crystal & space group & method & crystallographic density D$_{x}$ [g/cm³] & mean nearest-neighbour (NN) spacing [angstrom] & length of lattice vector a [angstrom] & b-axis length [angstrom] & c lattice constant [angstrom] & ⟨d⟩ from the Ti site to its 3 NNs [angstrom] \\
\hline
orthorhombic Ti$_{4}$CN & Cmmm & DFT-r2SCAN & 4.728 & 2.091 & 7.039 & 7.041 & 3.083 & 2.098 \\